Compound  Case  Theory  Remark  Reactant adsorption energy (negative if bound) [eV]
α-cristobalite SiO2(101) with 4.9 single silanols per nm²  reaction O-AlMe(OiPr)* + OH → O-Al(OH)(OiPr)* + Me (ligand's substitution by a radical; following O-H* + AlMe2(OiPr) → O-AlMe(OiPr)* + CH4; the grafted Al is bonded to one O and one OH of the surface), 1.63 nm² cell  ωB97M-V//r2SCAN+rVV10  not checked against measurements; an electron probably moves on adsorption; the surface has already gained unpaired spins  -1.59